Calculated properties

Q: What does PBEsol+D3(BJ) give for In6AsSb5 [P3m1]?
A: The energy of formation is -0.02 eV per atom.